formula; space group; method; remark; formation energy referenced to the P21/m phases of BiSO3F and SbSO3F [meV/atom]
BiSbS2O6F2; No. 6; SevenNet-0 (machine-learned potential); doubtful: the cell and its end members may not have kept one structure; 5.697